compound & system & method & remark & result \\
\hline
Ge(110) surface with H termination & reaction PH3(g) + H* → PH2* + H2(g) (exchange with a surface group; the two bonds swap partners) at a surface Ge atom, 1.36 nm² cell & ωB97M-V//r2SCAN+rVV10 & not checked against measurements & adsorption energy prior to reaction, negative for binding -0.18 eV; energy of reaction between isolated reactants and isolated products -0.24 eV; reaction energy ΔE, separated reactants → adsorbed products (before desorption) -0.28 eV; energy required to desorb the gaseous product 0.05 eV \\
amorphous SiO2 with 4.1 OH per nm² & reaction O-Si(OEt)3* + H2O → O-Si(OH)(OEt)2* + EtOH (co-reactant's ligand exchange; following O-H* + Si(OEt)4 → O-Si(OEt)3* + EtOH; the grafted Si is bonded to one O of the surface), 1.45 nm² cell & rev-vdW-DF2//r2SCAN+rVV10 & not checked against measurements; one patch of a glass that a learned potential made & adsorption energy prior to reaction, negative for binding -0.46 eV; energy of reaction between isolated reactants and isolated products 0.25 eV; E_rxn at the most stable site found (separated products vs. separated reactants) 0.06 eV; reaction energy ΔE, separated reactants → adsorbed products (before desorption) 0.00 eV; energy required to desorb the gaseous product 0.25 eV \\
dimerized silicon (100)-(2×1) whose dimers each carry one hydrogen atom and one NH2 group, the latter always on the same side of the row & reaction NH2* + aniline → NHPh* + NH3 (surface group's replacement), 1.18 nm² cell & HSE06-D3(BJ)//r2SCAN+rVV10 with a ωB97M-V cluster correction & not checked against measurements & adsorption energy prior to reaction (negative values indicate binding) -0.64 eV; E(separated products) − E(separated reactants) -0.27 eV; ΔE (separated reactants → adsorbed products, before desorption) -0.64 eV; ΔE_des (gaseous product) 0.37 eV \\
Si0.5Ge0.5(100)-(2×1) surface, each dimer atom capped by one F & etch step (*Ge)(*Si)SiF2 + HF(g) → (*Si)SiF3 + *GeH (HF breaking the Si-Ge back bond; once the site has reacted with 1 F2), at a site where one Si atom starts bonded to F at 1.59, F at 1.59, Si at 2.34, Ge at 2.38 Å, 1.22 nm² cell & HSE06-D3(BJ)//r2SCAN+rVV10 & not checked against measurements; one random arrangement of the alloy & pre-reaction adsorption energy, negative for a bound state -0.42 eV; reaction energy ΔEr from the isolated reactants to the product -0.84 eV \\
amorphous HfO2 with 6.7 F/nm² & ligand transfer F* + SOCl2 → Cl* + SOFCl, which hands Cl to a top Hf atom (originally bonded to 5 F and 1 O), 1.19 nm² cell & HSE06-D3(BJ)//r2SCAN+rVV10 & not checked against measurements; one patch of a glass that a learned potential made; the surface is metastable, as it has a lower form & pre-reaction adsorption energy, negative for a bound state -1.07 eV; E_rxn, isolated reactants to isolated products 0.12 eV; reaction energy before product desorption, relative to the separated reactants -0.05 eV; E_des(product) 0.17 eV \\
β-phase Si3N4 (10-10) surface functionalized with NH2 at 4.5 groups/nm² and NH at 4.5 groups/nm² & etch step (*N)3Si(OH) + H2O(g) → (*N)2Si(OH)2 + *NH (H2O breaking the Si-N back bond), 1.32 nm² cell & HSE06-D3(BJ)//r2SCAN+rVV10 & not checked against measurements & pre-reaction adsorption energy (negative = favorable) -0.60 eV; reaction energy at the most favourable site found (product relative to separated reactants) -0.18 eV \\